Computed values

1. bare α-Al2O3(1-102), C atom (bonded to H, N and C; one of 2 alike) of intact adsorbed pyridine, coverage 0.82 per nm²: HSE06 ΔSCF on r2SCAN+rVV10 geometries (remark: not checked against measurements; less sure, as electrons probably drifted into a level that the hole pulls down) C 1s CLBE shift referenced to the C bonded to H, N and C in the free pyridine molecule 0.31 eV
2. amorphous HfO2 on amorphous In2O3, O vacancy with added N (charge +5; 1.6 Å into the amorphous In2O3 from the interface; nearest its centre are N at 0.0 Å, O at 1.2 Å and O at 1.2 Å) in a stack: PBEsol on HSE06 geometries (remark: atoms' shifts narrowly missed their lab check; one small model of the interface; includes a wider rearrangement of the stack; atoms move off their sites) initial-state Hf 4f BE shift due to the defect for the atom with the lower of 2 distinct values 3.4 Å from its center -0.01 eV, initial-state contribution to the defect-induced Hf 4f binding-energy shift ΔEB of an individual atom 3.4 Å from the defect center (algebraically higher of 2 distinct shifts at that distance) 0.91 eV, initial-state contribution to the defect-induced In 3d binding-energy shift of an atom 3.4 Å from the defect's center 0.90 eV, initial-state contribution to the defect-induced In 3d binding-energy shift of an atom 3.5 Å from the defect's center 0.98 eV
3. aqueous-phase hydrolysis of the Ge-Si linkage by H3O⁺ in the GeH(SiH3)2-SiH3 cluster representing SiGe, 3 further explicit H2O molecules, [etchant] 1 M, other than the lowest path found, dissociative pathway: ωB97M-V/SMD//B3LYP-D4 (remark: this method missed its lab check; rough, as a constrained structure stands in for a saddle; ωB97M-V's barriers for Ge and SiGe are far above those from measured etch rates) activation free energy at 25 °C (largest rise from the reactants or any earlier minimum) 209.6 kJ/mol
4. ordered Hf0.5Zr0.5O2 (Pc), La_Hf-Y_Zr pair, polar orthorhombic phase, Hf and Zr in alternate (001) planes, charge 0, atom: Y with 7 O at 2.19 to 2.35 Å, part of the defect: r2SCAN ΔSCF (remark: such values missed their lab check, which had only other elements) Y 3d XPS chemical shift vs. Y on the Hf site (q = -1) 0.27 eV, initial-state contribution to the Y 3d core-level shift relative to substitutional Y on the Hf site in charge state -1 0.26 eV, final-state screening term in ΔEB(Y 3d) relative to Y_Hf(q = -1) 0.01 eV
5. MgZnO2 (Pmc21), C on O's site, an ordered alloy, on the 2a site with 2 Mg + 2 Zn neighbours at a mean 1.98 Å: DD-RSH-CAM most positive thermodynamically stable charge state 6 e, lowest stable charge state -1 e
6. carbon (Fd-3m, #227), Er at a substitutional site, charge state +1, free-carrier scattering neglected: r2SCAN + T-matrix and Boltzmann transport (remark: this method missed its lab check on dopants that give free carriers; may not be converged in the phonon mesh; rough, as its electronic state depends on the k-points; its structure depends on the supercell's size) defect density threshold for 10% suppression of κph at T = 300 K 7.7e+17 cm⁻³, defect density threshold for 50% suppression of κph at T = 300 K 1e+19 cm⁻³
7. amorphous phase of Na2Si2O5, one triplet O2 molecule, lowest-energy solute site in one amorphous cell, centred 2.54 Å from the nearest atom of the solute-free host, minimum solute–host separation r(O–Na) = 2.42 Å: PBE0-D3(BJ) on r2SCAN+rVV10 geometries (remark: not checked against measurements; a learned potential made the glass; the search can miss sites where the gas takes an electron or reacts) ΔE_sol (free gas → dissolved state, negative if exothermic) 0.11 eV
8. vapor-phase oxidative addition (OA) step RuCl4 + HCl → RuHCl5: ωB97X-D3(BJ) (remark: spin-contaminated; a species has a lower, rearranged form) internuclear distance R(Cl-H) of the ruptured bond in the reaction product 2.73 Å, MBO(Cl···H) for the cleaved bond in the product 0.03, new Ru–Cl bond length in the product 2.19 Å, MBO of the newly formed Ru–Cl bond in the product 1.11, new Ru–H bond length in the product 1.56 Å, MBO of the newly formed Ru–H bond in the product 0.87
9. distorted cubic TaN(100) without adsorbates, C atom (bonded to H, N and 2 C; one of 2 alike) of intact adsorbed SiH3(NiPr2), 0.65 nm⁻² coverage: r2SCAN on r2SCAN+rVV10 geometries (remark: the thin slab distorts; the surface is metastable, as it has a lower form; at best metastable, as a reacted form is lower; the hole is probably overscreened in this small cell) Bader atomic charge q(C) in the core-hole final state, hole charge counted -0.72 e, Bader electrons gained by the adsorbate upon core-hole creation (overestimates the charge transfer) 0.37
10. bare anatase TiO2(101), N atom (bonded to N and C) of intact adsorbed benzotriazole, coverage 0.86 per nm²: PBEsol ΔSCF on r2SCAN+rVV10 geometries (remark: not checked against measurements) core-level N 1s binding-energy shift (relative to N bonded to N and C in gaseous benzotriazole) -0.26 eV
11. intermediate of the gas-phase protolysis RuCp2 + PH3 → Ru(PH2)Cp + CpH, singlet, whose only reacting bonds are the old Ru-C and the new Ru-P, off the path: PW6B95-D3(BJ)//ωB97X-D3(BJ) (remark: not checked against measurements) H − H(separated reactants) at 298 K 152.3 kJ/mol
12. hexagonal WC (tungsten carbide) (P-6m2), He_i, He(g) → He at the minimum-energy site, neighbors: 3 W, 6 C: PBEsol on rescaled r2SCAN geometries (remark: not checked against measurements) solution energy without ZPE correction 5.34 eV, impurity solution energy after r2SCAN zero-point correction 5.48 eV